compound & case & functional & remark & result \\
\hline
amorphous Si$_{3}$N$_{4}$ with surface densities of 4.3 NH$_{2}$ and 4.3 NH per nm² & reaction N-H* + MoF6 → N-MoF5* + HF, 1.16 nm² cell, gas at 10 Pa & transition-state theory on HSE06-D3(BJ)//r²SCAN+rVV10 & r2SCAN+rVV10 missed its lab check on sticking probabilities; a lower path may exist; its edge-sharing tetrahedra may be unusually reactive; one patch of a glass that a learned potential made; the slab has a lower form & log10(net TOF / s⁻¹) at 150 °C, without competing reactions 4.2; log10(net TOF / s⁻¹) at 250 °C, without competing reactions 3.5; log10(net TOF / s⁻¹) at 350 °C, without competing reactions 2.8; log10(net TOF / s⁻¹) at 450 °C, without competing reactions 2.3 \\
Pca2_1 ZrO$_{2}$:(Al,Ge) with 6.25% Al and 3.12% Ge on the cation sublattice and 1.56% charge-compensating V_O on the O sublattice & stress-free, one quasi-random Zr29Al2GeO63 cell, single domain, axis 1 the long one and 3 along the polarization as counted from fluorite & PBEsol & not checked against measurements; the polar phase is strongly distorted & second-order elastic constant C11 290 GPa; second-order elastic constant C22 369 GPa; second-order elastic constant C33 380 GPa; second-order elastic constant C23 132 GPa; second-order elastic constant C13 96 GPa; second-order elastic constant C12 120 GPa \\
amorphous SiO2 with 4.1 Si-CH3 per nm² & etch step (*O)3Si(CH3) + HF(g) + HF(g) → (*O)3SiF + CH4(g) + HF(g) (HF replacing CH3, with a second HF as the proton's relay), at the Si that starts bonded to O at 1.61, O at 1.64, O at 1.66 and C at 1.84 Å, whose 1.84 Å bond breaks, 1.45 nm² cell & HSE06-D3(BJ)//r²SCAN+rVV10 with a ωB97M-V cluster correction & not checked against measurements; one patch of a glass that a learned potential made; one site of one small amorphous model & E$_{coads}$ (both molecules before reaction, negative when bound) -0.85 eV \\
hydrogenated amorphous silicon carbonitride (SiCN:H) with 39% H (modelled as Si36N22C28H54) & reaction Si-C + HCl → Si-Cl + H-C of one molecule with one Si-C bond, lowest found in a search over such bonds & r²SCAN+rVV10 & this method missed its lab check on reaction energies; the glass is a bond-switching model & reaction energy ΔE referenced to the isolated molecule and the bare glass, negative if favorable -2.14 eV \\